Calculated properties

5-layer MoS2 with AbA BaB AcA CbC BcB stacking, sites lettered from the bottom, anions in capitals
functional: rev-vdW-DF2 with spin-orbit coupling
remark: not checked against measurements
ΔV (electrostatic potential averaged over atomic sites, layer 2 − layer 1, counted from the bottom): 9.0 mV
ΔV (electrostatic potential averaged over atomic sites, layer 3 − layer 2, counted from the bottom): -61.6 mV
ΔV (electrostatic potential averaged over atomic sites, layer 4 − layer 3, counted from the bottom): -63.5 mV
ΔV (electrostatic potential averaged over atomic sites, layer 5 − layer 4, counted from the bottom): -10.3 mV

3-layer stack of BN in Ab Bc Ab stacking, sites lettered from the bottom, anions in capitals
functional: rev-vdW-DF2
remark: not checked against measurements
ΔV (electrostatic potential averaged over atomic sites, layer 2 − layer 1, counted from the bottom): 154.9 mV
ΔV (electrostatic potential averaged over atomic sites, layer 3 − layer 2, counted from the bottom): -154.9 mV

AbA-BcB-AbA-BcB-AbA-stacked 5-layer WS2, sites lettered from the bottom, anions in capitals
functional: rev-vdW-DF2
remark: not checked against measurements
ΔV (electrostatic potential averaged over atomic sites, layer 2 − layer 1, counted from the bottom): -51.4 mV
ΔV (electrostatic potential averaged over atomic sites, layer 3 − layer 2, counted from the bottom): 60.0 mV
ΔV (electrostatic potential averaged over atomic sites, layer 4 − layer 3, counted from the bottom): -60.0 mV
ΔV (electrostatic potential averaged over atomic sites, layer 5 − layer 4, counted from the bottom): 51.4 mV

3-layer stack of WSi2N4 in AbBcBbA CaAbAaC AcCbCcA stacking, sites lettered from the bottom, anions in capitals
functional: rev-vdW-DF2
remark: not checked against measurements
ΔV (electrostatic potential averaged over atomic sites, layer 2 − layer 1, counted from the bottom): -130.8 mV
ΔV (electrostatic potential averaged over atomic sites, layer 3 − layer 2, counted from the bottom): -4.1 mV